a supported Sn cluster of 3 atoms on α-SiO2(101) (cristobalite) with 4.9 single SiOH/nm² (not reacted with the substrate) was studied in DFT (PBEsol) (remark: the same calculation in r2SCAN+rVV10 missed its lab check; may include a change of the surface itself; the flat form isn't level), where its energy of the heaped or upright form less the flat-lying form equals -0.01 eV.